DFT results

formula  space group  method  E_f [eV per atom]  lab value
CaGa2N2  R-3m  HSE06  -0.63  -
monoclinic B16 Ca1 Ho3 Ni4  Pm, no. 6  r2SCAN  -0.54  -
LiSbTeO6  P312  vdW-DF-cx  -1.39  -
ScMnB2  Pnma  r2SCAN  -0.61  -
triclinic Cs1 I3 Zn1  P-1, no. 2  r2SCAN  -1.17  -
rhombohedral trinickel phosphide  R3, no. 146  PBEsol  -0.41  Ni3P (I-4): formation enthalpy = -50.2 kcal/mol (298 K)
cubic Ag6 H1 In2  Fm-3m, no. 225  r2SCAN  0.06  -
rhombohedral potassium scandium diphosphate  R3, no. 146  r2SCAN  -2.84  -
tetragonal Li1 O9 Re1 V2  P4/n, no. 85  HSE06  -2.08  -
delafossite copper tantalum nitride  -  PBE  -0.53  -
trigonal In3 Lu1 Y3 Zr1  P-31m, no. 162  r2SCAN  -0.48  -
Li6BeSi2  P-6m2  r2SCAN  -0.20  -
Ca2GaAlSi2  Imm2  r²SCAN+rVV10  -0.48  -
rhombohedral F6 K1 O5 Ta3  R32, no. 155  r2SCAN  -3.31  -
orthorhombic Cr1 Li2 O3  Immm, no. 71  r²SCAN+U  -2.19  -
cubic Fe1 Os1 Si2  Fm-3m, no. 225  r2SCAN  -0.26  -